Simulation summary

reaction Hf(MeCp)(NH3)* → Hf(MeCp)* + NH3* on Hf/N-terminated HfN(100) | rev-vdW-DF2 | Hf-N distance in the transition state (breaking bond): 3.58 Å | magnitude of the transition state's imaginary frequency (rigid slab): 106 cm-1 | net Bader charge on the adsorbate in the transition state: 0.13 e | zero-point correction to the forward barrier: -0.04 eV